Calculated properties

Cu3KS4V (P-43m) by GGA-PBEsol -> heat of formation -0.59 eV/atom